* diffusion of the interstitial H along the Σ5 (210)[001] symmetric tilt grain boundary in L12 Al3Sc: RPBE (remark: not checked against measurements) segregation energy from the same defect in bulk Al3Sc (negative if bound) -0.45 eV
* diffusion of the Sc vacancy along the coincidence interface of Al3Sc(111) with N-terminated WC-type TaN(0001), near-coincidence 1:4 cell, rotated through 0°, TaN layer under -1.6% and -1.6% in-plane strain: RPBE (remark: the same calculation in r2SCAN missed its lab check; an idealized interface) segregation energy from the same defect in bulk Al3Sc (negative if bound) -0.64 eV
* diffusion of the Al vacancy along the coincidence interface of Al3Sc(111) with Ru(0001), matched at 3:13 surface cells, rotated by 16.1°, Ru strained by 2.7% and 2.7%: RPBE (remark: the same calculation in r2SCAN missed its lab check; an idealized interface) segregation energy from the same defect in bulk Al3Sc (negative if bound) -0.04 eV
* diffusion of the Sc self-interstitial along the coincidence interface of Al3Sc(111) with O-terminated α-quartz SiO2(0001), near-coincidence 3:4 cell, rotated through 30°, SiO2 layer under 1.7% and 1.7% in-plane strain: RPBE (remark: the same calculation in r2SCAN missed its lab check; an idealized interface; metastable, as the host can rebuild around the defect; the defect's lowest form includes an antisite, and might come apart; a lower structure may exist) segregation energy from the same defect in bulk Al3Sc (negative if bound) -3.75 eV
* diffusion of the Al vacancy along the coincidence interface of Al3Sc(111) with Ti-terminated TiN(111), near-coincidence 1:4 cell, rotated through 0°, TiN layer under -3.4% and -3.4% in-plane strain: GGA-PBEsol (remark: the same calculation in r2SCAN missed its lab check; an idealized interface) segregation energy from the same defect in bulk Al3Sc (negative if bound) 0.17 eV
* diffusion of the Al self-interstitial along the coincidence interface of Al3Sc(111) with Si-terminated 3C-SiC(111), near-coincidence 4:13 cell, rotated through 13.9°, SiC layer under 4.1% and 4.1% in-plane strain: RPBE (remark: the same calculation in r2SCAN missed its lab check; an idealized interface; metastable, as the host can rebuild around the defect) segregation energy from the same defect in bulk Al3Sc (negative if bound) -1.01 eV
* diffusion of the Sc vacancy along the metastable form of the coincidence interface of Al3Sc(111) with N-terminated wurtzite AlN(000-1), near-coincidence 4:13 cell, rotated through 13.9°, AlN layer under 3.2% and 3.2% in-plane strain: r²SCAN (remark: this method missed its lab check; an idealized interface; the clean interface may be only metastable) segregation energy from the same defect in bulk Al3Sc (negative if bound) -1.25 eV
* diffusion of the Al vacancy along the coincidence interface of Al3Sc(111) with two sheets of graphene, matched at 3:16 surface cells, rotated by 30°, graphene strained by 1.8% and 1.8%: rev-vdW-DF2 (remark: the same calculation in r2SCAN missed its lab check; an idealized interface) segregation energy from the same defect in bulk Al3Sc (negative if bound) -0.14 eV